{"formula": "Pd₄Pt₄Sb", "sg": "I4/mmm, tetragonal", "xc": "r²SCAN", "lightness (L*)": 85, "CIE 1976 a* coordinate": 0.00, "CIELAB yellow-blue coordinate b*": 4, "CIELAB chroma C*": 4}
{"formula": "C₁₄H₃₀CuN₈O₂S₂", "sg": "P1̄, triclinic", "xc": "r2SCAN+rVV10", "Cu-site V_zz [×10²¹ V/m²]": -3.85, "EFG asymmetry parameter η at the Cu site": 0.26, "Cu NQCC (absolute value) [MHz]": 20.5, "highest NQR transition frequency for Cu [MHz]": 10.4, "O-site V_zz [×10²¹ V/m²]": 15.8, "EFG asymmetry parameter η at the O site": 0.98}
{"formula": "Mg₂Ni₃In₃", "sg": "P6₃/mcm, hexagonal", "xc": "r²SCAN", "occupation n_3d per Ni atom": 9.1, "occupied Ni 3d band center relative to the Fermi level [eV]": -1.60, "occupation n_5s per In atom": 1.3, "occupied In 5s band center relative to the Fermi level [eV]": -5.77, "occupation n_5p per In atom": 2.5, "occupied In 5p band center relative to the Fermi level [eV]": -3.28}
{"formula": "InAl", "sg": "P2₁/m, monoclinic", "xc": "r²SCAN", "average Bader volume of In [Å3]": 24.7, "average Bader volume of Al [Å3]": 17.8}
{"formula": "Au3GaSi", "sg": "Cmcm", "xc": "r²SCAN", "occupation n_3p per Si atom": 3.0, "occupied Si 3p band center relative to the Fermi level [eV]": -3.54}
{"formula": "κ-Zr₉Mo₄S", "xc": "r²SCAN", "formation enthalpy [eV per atom]": -0.30}
{"formula": "Tl₂BaCdF₆", "sg": "P2₁/c, monoclinic", "xc": "r²SCAN", "formation enthalpy [eV per atom]": -2.69}
{"formula": "GeO", "sg": "Pca21", "xc": "r2SCAN+rVV10 shifted to the HSE06 gap", "refractive index n_a at 589 nm": 2.37, "refractive index for 589 nm light polarised parallel to the b-axis": 2.35, "n_c(589 nm)": 2.36, "experiment": "GeO (amorphous): refractive index = 1.78"}